{"formula": "reaction MoO(Cp)* → Mo(Cp)* + O* on Mo(110)", "xc": "harmonic transition-state theory on rev-vdW-DF2", "remark": "this method missed its lab check on barriers; the barrier may be too low, as DFT didn't follow the whole path", "log10 of the forward rate constant in s⁻¹ (200 °C)": 7.0, "log10 of the forward rate constant in s⁻¹ (300 °C)": 7.9, "log10 of the forward rate constant in s⁻¹ (400 °C)": 8.6, "log10 of the backward rate constant in s⁻¹ (300 °C, per site at unit coverages)": 6.8}
{"formula": "the reaction RuH(PF3)2* → Ru(PF3)2* + H* on Ru(0001)", "xc": "harmonic transition-state theory on rev-vdW-DF2", "remark": "this method missed its lab check on barriers; a bond is so stretched that an adsorbate may be little more than its pieces; a ligand is bound by another atom than usual", "log10 of the forward rate constant in s⁻¹ (200 °C)": 9.8, "log10 of the forward rate constant in s⁻¹ (300 °C)": 10.4, "log10 of the forward rate constant in s⁻¹ (400 °C)": 10.8}